Simulation summary

Within r2SCAN+D3(BJ)-ATM, rock-salt NaF is found to have a mean electronic relative permittivity of 1.828, a long-wavelength refractive index (mean over directions) of 1.352 and a birefringence (extraordinary less ordinary index) of 0.000. In the lab, NaF (Fm-3m) shows an electronic permittivity of 1.74 (NaCl structure, square of refractive index) and a refractive index of 1.327 (298 K).

NaMgAs (space group No. 129) (-1% uniaxial strain parallel to [100]) was studied in DFT-PBEsol (remark: doubtful), where its mean electronic relative permittivity equals 8.223 and its long-wavelength refractive index (mean over directions) equals 2.868.

Within DFT-PBEsol, ordered AlAs$_{0.25}$Sb$_{0.75}$ (space group No. 121) (biaxially strained by +2.4% in the (001) plane) (remark: doubtful) is found to have a mean electronic relative permittivity of 11.93 and a long-wavelength refractive index (mean over directions) of 3.454.

RbAsF$_6$ (space group No. 148) was studied in DFT-r2SCAN, where its mean electronic relative permittivity equals 1.969, its long-wavelength refractive index (mean over directions) equals 1.403 and its birefringence (extraordinary less ordinary index) equals 0.012.

Ga2AlPAs2 (space group P3m1) (+1.5% biaxial strain in the (11-20) plane, other dimensions held) was studied in DFT-PBEsol (remark: doubtful), where its mean electronic relative permittivity equals 11.82 and its long-wavelength refractive index (mean over directions) equals 3.438.

Within DFT (LDA), LiNbO2 (space group P63/mmc) (+1% biaxial strain in the (0001) plane) is found to have a mean electronic relative permittivity of 8.761 and a long-wavelength refractive index (mean over directions) of 2.960.

TiSiC$_2$ (space group No. 156) (biaxially strained by -1% in the (0001) plane) was studied in DFT (LDA) (remark: doubtful), where its mean electronic relative permittivity equals 13.20 and its long-wavelength refractive index (mean over directions) equals 3.633.

wurtzite InP (space group P63mc) (+2% uniaxial strain along [0001], other dimensions held) was studied in DFT-r2SCAN (remark: doubtful), where its mean electronic relative permittivity equals 9.595. When unstrained InP (F-43m) is measured, the electronic permittivity is 9.6 (300 K).

Within DFT-PBE, RbBr (space group No. 225) (lattice parameters set to RbI values) is found to have a mean electronic relative permittivity of 2.246, a long-wavelength refractive index (mean over directions) of 1.499 and a birefringence (extraordinary less ordinary index) of 0.000. Experimentally, unstrained RbBr (NaCl type, Fm-3m) has an electronic permittivity of 2.34. Experimentally, unstrained RbBr (fcc, Fm-3m) has a refractive index of 1.5528 (at 589 nm).

Mg$_2$CdZn$_3$O$_6$ (space group No. 8) was studied in DFT-PBEsol (remark: doubtful), where its mean electronic relative permittivity equals 4.511 and its long-wavelength refractive index (mean over directions) equals 2.124.

Cu$_3$TeS$_3$Cl (space group No. 160) (biaxially strained by +1% in the (11$\bar{2}$0) plane) was studied in DFT-r2SCAN (remark: doubtful), where its mean electronic relative permittivity equals 8.791 and its long-wavelength refractive index (mean over directions) equals 2.965.

Within DFT-PBE, caesium silver indium chloride double perovskite (2 GPa) (remark: doubtful) is found to have a mean electronic relative permittivity of 3.824 and a long-wavelength refractive index (mean over directions) of 1.956.

Within DFT-PBE, CuAu-ordered GaP$_{0.5}$As$_{0.5}$ (lattice parameters set to Al$_2$PAs values) (remark: doubtful) is found to have a mean electronic relative permittivity of 12.56 and a long-wavelength refractive index (mean over directions) of 3.544.

NaLiNb$_2$Se$_6$ (space group No. 146) was studied in DFT-PBE (remark: doubtful), where its mean electronic relative permittivity equals 18.91 and its long-wavelength refractive index (mean over directions) equals 4.348.

Within DFT-PBEsol, CsNa2CuS2 (space group P4mm) (remark: doubtful) is found to have a mean electronic relative permittivity of 6.120.

Al$_2$CO (space group No. 187) (at 9 GPa) was studied in DFT (LDA), where its mean electronic relative permittivity equals 5.151, its long-wavelength refractive index (mean over directions) equals 2.269, its birefringence (extraordinary less ordinary index) equals 0.091 and its lowest optical phonon at the zone centre (negative if imaginary) equals 322.8 cm⁻¹. In the lab, Al2CO (hexagonal, P63mc) at ambient pressure shows a refractive index of 2.11 (at 589 nm, in the basal plane).